Calculated properties

Within HSE06 on r2SCAN geometries, an In atom (bonded to 6 O at 2.11 to 2.45 Å) in a-In–Ga–Zn–O with cation ratio In:Ga:Zn = 2:2:1 (pristine structure from quench run 4) (remark: such values missed their lab check, which had only other elements; a learned potential made the glass; the sign means little, as η is near 1) is found to have a ¹¹⁵In quadrupolar coupling constant C_Q of -157 MHz. An In atom (bonded to 5 O; 3.98 Å from the defect) at interstitial H (charge -1; as a hydroxyl; nearest metals Zn at 2.4 Å, Ga at 2.4 Å, Zn at 2.5 Å, In at 2.7 Å and In at 2.8 Å) in amorphous InGaZnO4 was studied in LAK on r2SCAN geometries (remark: such values missed their lab check, which had only other elements; a learned potential made the glass; metals trap two of the electrons, and in HSE06 such forms are almost never as stable as charge +1), where its ¹¹⁵In quadrupolar coupling constant C_Q equals 231 MHz. An In atom (bonded to 6 O; to 5 O without the defect; 3.14 Å from the defect) at interstitial H (charge +1; as a hydroxyl; nearest metals Ga at 2.5 Å, In at 2.6 Å, In at 2.6 Å, In at 2.9 Å and In at 2.9 Å) in amorphous In-Ga mixed oxide with a molar In-to-Ga ratio of 1:2 was studied in r²SCAN (remark: such values missed their lab check, which had only other elements; a learned potential made the glass; includes a lasting rearrangement of the glass), where its ¹¹⁵In quadrupolar coupling constant C_Q equals 111 MHz and its asymmetry parameter η of the electric field gradient tensor equals 0.73. Within r²SCAN, an In atom (bonded to 5 O; 2.75 Å from the defect) at interstitial H (charge -1; as a hydroxyl; nearest metals Ga at 2.4 Å, In at 2.7 Å, In at 2.8 Å, In at 2.8 Å and In at 3.2 Å) in amorphous In-Ga oxide (In:Ga = 2:1) (remark: such values missed their lab check, which had only other elements; a learned potential made the glass; it may ionize in a larger cell; metals trap two of the electrons, and in HSE06 such forms are almost never as stable as charge +1) is found to have a ¹¹⁵In quadrupolar coupling constant C_Q of 139 MHz and an asymmetry parameter η of the electric field gradient tensor of 0.44. Within LAK on r2SCAN geometries, an In atom (with a share of the trapped electrons; neighbours O at 2.19, 2.19, 2.20 and 2.37 Å; nearest metal In at 2.85 Å; 2.05 Å from the defect) at an O vacancy (charge 0; the missing O was bonded to 4 In; nearest metals In at 1.9 Å, In at 2.0 Å, In at 2.6 Å, In at 2.6 Å and In at 3.6 Å) in amorphous In-Ga-Zn oxide (In:Ga:Zn = 3:1:1) (remark: such values missed their lab check, which had only other elements; a learned potential made the glass) is found to have a ¹¹⁵In quadrupolar coupling constant C_Q of -276 MHz and an asymmetry parameter η of the electric field gradient tensor of 0.55. Within r²SCAN, an In atom (bonded to 6 O at 2.12 to 2.62 Å) in amorphous In-Zn mixed oxide with a molar In-to-Zn ratio of 1:1 (pristine structure from quench run 3) (remark: such values missed their lab check, which had only other elements; a learned potential made the glass) is found to have a ¹¹⁵In quadrupolar coupling constant C_Q of -222 MHz and an asymmetry parameter η of the electric field gradient tensor of 0.70. Within r²SCAN, an In atom (bonded to 4 O; 2.96 Å from the defect) at an O vacancy (charge +2; the missing O was bonded to 4 In; nearest metals In at 2.1 Å, In at 2.2 Å, In at 2.9 Å, In at 3.0 Å and In at 3.9 Å) in amorphous In2O3 (remark: such values missed their lab check, which had only other elements; a learned potential made the glass) is found to have a ¹¹⁵In quadrupolar coupling constant C_Q of -291 MHz and an asymmetry parameter η of the electric field gradient tensor of 0.65. An In atom (bonded to 6 O; 2.99 Å from the defect) at an O vacancy holding two H (charge 0; as two H on metals; the missing O was bonded to 3 In; nearest metals In at 1.9 Å, In at 2.1 Å, In at 2.1 Å, In at 3.7 Å and In at 3.7 Å) in amorphous In-Ga oxide (In:Ga = 3:1) was studied in LAK on r2SCAN geometries (remark: such values missed their lab check, which had only other elements; a learned potential made the glass), where its ¹¹⁵In quadrupolar coupling constant C_Q equals 182 MHz. Within LAK on r2SCAN geometries, an In atom (bonded to 4 O at 2.00 to 2.14 Å) in amorphous In-Ga mixed oxide with a molar In-to-Ga ratio of 1:1 (pristine structure from quench run 4) (remark: such values missed their lab check, which had only other elements; a learned potential made the glass; the sign means little, as η is near 1) is found to have a ¹¹⁵In quadrupolar coupling constant C_Q of 316 MHz. Within r²SCAN, an In atom (with a share of the trapped electrons; neighbours O at 2.16, 2.18, 2.24, 2.25 and 2.28 Å; nearest metal In at 2.80 Å; 4.8 Å from the defect) at interstitial H (charge -1; as a hydroxyl; nearest metals In at 2.6 Å, In at 2.7 Å, In at 2.8 Å, In at 2.8 Å and Zn at 3.1 Å) in a-In–Ga–Zn–O with cation ratio In:Ga:Zn = 4:2:3 (remark: such values missed their lab check, which had only other elements; a learned potential made the glass; it may ionize in a larger cell; metals trap two of the electrons, and in HSE06 such forms are almost never as stable as charge +1; includes a lasting rearrangement of the glass) is found to have a ¹¹⁵In quadrupolar coupling constant C_Q of -124 MHz and an asymmetry parameter η of the electric field gradient tensor of 0.46. An In atom (bonded to 6 O at 2.15 to 2.23 Å) in amorphous In-Ga-Zn oxide (In:Ga:Zn = 5:1:3) (defect-free, quenched sample 1) was studied in LAK on r2SCAN geometries (remark: such values missed their lab check, which had only other elements; a learned potential made the glass), where its ¹¹⁵In quadrupolar coupling constant C_Q equals -79 MHz. Within LAK on r2SCAN geometries, an In atom (bonded to 5 O at 2.00 to 2.58 Å) in a-In–Ga–Zn–O with cation ratio In:Ga:Zn = 3:2:1 (pristine structure from quench run 1) (remark: such values missed their lab check, which had only other elements; a learned potential made the glass) is found to have a ¹¹⁵In quadrupolar coupling constant C_Q of -338 MHz.